[SCAN] Cu3PS4 (space group P-43m) (remark: doubtful: the gap is so narrow that the bands may be crossed or inverted): calculated VBM–CBM gap = 0.04 eV